Simulation summary

formula; symmetry; case; theory; remark; result
4H-CSi; P63mc; substitutional niobium impurity at the carbon site, 4H polytype, quasi-cubic (k) C site, charge +1, Nb relaxed off the site, no free-carrier scattering, averaged over directions; r2SCAN + T-matrix and Boltzmann transport; "this method missed its lab check on dopants that give free carriers; the defect's scattering is probably a little low"; "threshold defect concentration (lowering the lattice thermal conductivity at 300 K by 10%) 1.5e+18 cm⁻³; threshold defect concentration (lowering the lattice thermal conductivity at 300 K by 50%) 2.6e+19 cm⁻³"
clean α-Al2O3(0001) surface; -; F atom (bonded to C, and to Al of the surface) of intact adsorbed CHF3, coverage 0.73 per nm²; PBEsol ΔSCF on r2SCAN+rVV10 geometries; its lab check passed, but had no case like this; core-level F 1s binding energy (from the vacuum level of the adsorbate-free surface, calibrated to one measured line) 694.05 eV